Computed values

According to LAK on r2SCAN geometries, an O atom (bonded to 3 In and 1 Zn; 3.31 Å from the defect) at interstitial H (charge +1; as a hydroxyl; nearest metals In at 2.6 Å, In at 2.7 Å, Zn at 2.9 Å, In at 3.2 Å and In at 3.3 Å) in amorphous In-Ga-Zn oxide (In:Ga:Zn = 4:2:3) (remark: such values missed their lab check; a learned potential made the glass) has a ¹⁷O quadrupole coupling constant (C_Q) of 2.20 MHz.
At the LAK on r2SCAN geometries level, an O atom (bonded to 1 In, 1 Ga and 1 Zn at 1.79 to 2.10 Å) in a-InGaZnO4 (cooling rate 3 K/ps) (pristine structure from quench run 3) (remark: such values missed their lab check; a learned potential made the glass) shows a ¹⁷O quadrupole coupling constant (C_Q) of 4.24 MHz.
At the LAK on r2SCAN geometries level, an O atom (bonded to 4 In at 2.09 to 2.24 Å) in non-crystalline In-Ga oxide of metal composition In:Ga = 3:1 (pristine structure from quench run 2) (remark: such values missed their lab check; a learned potential made the glass) shows a ¹⁷O quadrupole coupling constant (C_Q) of 2.76 MHz.
According to LAK on r2SCAN geometries, an O atom (bonded to 1 In, 1 Ga and 1 Zn at 1.80 to 2.08 Å) in amorphous indium gallium zinc oxide with an atomic ratio of In:Ga:Zn = 2:2:1 (pristine structure from quench run 2) (remark: such values missed their lab check; a learned potential made the glass) has a ¹⁷O quadrupole coupling constant (C_Q) of 4.65 MHz.